* CdZnO2 (P3m1): RPBE formation energy per atom -1.26 eV atom⁻¹
* CrTiN2 (R-3m): DFT-PBEsol formation energy per atom -1.24 eV atom⁻¹
* ordered GaTe0.5Se0.5 (#164): PBEsol+D3(BJ) (remark: doubtful: it includes the strain energy of another functional's geometry) formation energy per atom -0.34 eV atom⁻¹
* Au1 Cu6 (#166): DFT-PBEsol formation energy per atom 0.06 eV atom⁻¹
* ordered Ge0.5Si0.5O2 (#46): SCAN (remark: doubtful: it includes the strain energy of another functional's geometry) formation energy per atom -2.34 eV atom⁻¹
* ordered CdSe0.5Te0.5 (#156): DFT (LDA) formation energy per atom -0.43 eV atom⁻¹
* Cu1 Mo1 (#166): DFT (LDA) (remark: doubtful: it includes the strain energy of another functional's geometry) formation energy per atom 0.34 eV atom⁻¹
* C1 Mo1 Ti1 (#160): DFT (LDA) (remark: doubtful: it includes the strain energy of another functional's geometry) formation energy per atom -0.44 eV atom⁻¹
* ordered Sn0.25Ge0.625Si0.125 (#156): PET-OMat-S (machine-learned potential) formation energy per atom 0.06 eV atom⁻¹
* Al3 Cu1 Ni2 (#6): MACE-MPA-0 (machine-learned potential) formation energy per atom -0.27 eV atom⁻¹
* Ge2 Pb3 Si1 (#156): DFT-PBEsol (remark: doubtful: it includes the strain energy of another functional's geometry) formation energy per atom 0.36 eV atom⁻¹
* S4 Sn1 Ti1, two-dimensional structure: DFT-PBE formation energy per atom -0.78 eV atom⁻¹
* Al1 Cu6 Pt1 (#166): SevenNet-l3i5 (machine-learned potential) formation energy per atom -0.12 eV atom⁻¹
* Co5 Fe1 Pd2 (#156): DFT-r2SCAN (remark: doubtful: it includes the strain energy of another functional's geometry) formation energy per atom 0.09 eV atom⁻¹
* CoSi2 (cobalt disilicide) (#64): DFT-r2SCAN (remark: doubtful: it includes the strain energy of another functional's geometry) formation energy per atom -0.35 eV atom⁻¹ [experimental value: CoSi2 (Fm-3m): formation enthalpy = -103 kJ/mol]
* Ge1 Ni1 Pt1 Si1 (#26): MACE-MPA-0 (machine-learned potential) formation energy per atom -0.45 eV atom⁻¹